Computed values

ZrNi$_{4}$P$_{2}$ in P4$_{2}$/mnm, #136 | r2SCAN | vibrational free energy (50 K): 43 meV/atom | vibrational free energy (100 K): 41 meV/atom | vibrational free energy (200 K): 28 meV/atom | vibrational free energy (298 K): 6 meV/atom | vibrational free energy (600 K): -103 meV/atom | vibrational free energy (1000 K): -307 meV/atom
Mg$_{2}$Al$_{2}$Se$_{3}$S$_{2}$ in P$\bar{3}$m1, #164 | r²SCAN+rVV10 | vibrational free energy (50 K): 41 meV/atom | vibrational free energy (100 K): 38 meV/atom | vibrational free energy (200 K): 23 meV/atom | vibrational free energy (298 K): -2 meV/atom | vibrational free energy (600 K): -119 meV/atom | vibrational free energy (1000 K): -332 meV/atom
RbBiF$_{6}$ in R$\bar{3}$, #148 | r2SCAN | vibrational free energy (50 K): 42 meV/atom | vibrational free energy (100 K): 37 meV/atom | vibrational free energy (200 K): 17 meV/atom | vibrational free energy (298 K): -12 meV/atom | vibrational free energy (600 K): -143 meV/atom | vibrational free energy (1000 K): -374 meV/atom
Ba$_{2}$PO$_{3}$N in Pnma, #62 | r2SCAN | vibrational free energy (50 K): 69 meV/atom | vibrational free energy (100 K): 66 meV/atom | vibrational free energy (200 K): 52 meV/atom | vibrational free energy (298 K): 31 meV/atom | vibrational free energy (600 K): -70 meV/atom | vibrational free energy (1000 K): -258 meV/atom